Simulation summary

Crystal	Symmetry	System	Method	Result	experimental value
rhombohedral RuCo2NiSi4	R-3m, #166	-	DFT (r2SCAN)	calculated band-gap energy 0.00 eV	-
monoclinic Ti2SiGe	C2/m, #12	biaxial ε∥ = +1.2%, (001) plane	PBE+SOC	DOS within ~0.2 eV of EF 0.545 states/eV per atom	-
Ba2SrTi3O9	Pmm2	+1% uniaxial strain along [010]	MACE-MPA-0 (machine-learned potential)	strain-induced change in total energy 0.775 meV/atom; longitudinal stress in uniaxial tension (+) or compression (−) 1.905 GPa	-
In5Sn	C2/m	+1.5% biaxial strain in the (010) plane, other dimensions held	PET-OMat-S (machine-learned potential)	strain-induced change in total energy 3.164 meV/atom; average in-plane stress (tensile positive) 1.153 GPa	-
AgNbO3	R-3	on the lattice of NaNbO3	DFT-PBEsol	avg. NN distance rNN 1.987 angstrom; mean distance between the silver site and the 6 closest atoms 2.422 angstrom	-
rhombohedral Nb2CN	R-3m, #166	biaxial ε∥ = +1.5%, (10-10) plane	DFT-PBEsol	strain along the (10-10) plane normal -1.018 %	-
cubic BaSrTi2O6 (BST50)	Fm-3m, #225	uniaxially strained by +1.5% along [111]	rigid-ion Morse (force field)	strain-induced change in total energy 2.626 meV/atom; longitudinal stress in uniaxial tension (+) or compression (−) 4.486 GPa	-
orthorhombic HfSiO4 (hafnium silicate)	Cmmm, #65	-	DFT (r2SCAN)	calculated band-gap energy 2.52 eV	HfSiO4 (amorphous): band gap = 6.0 eV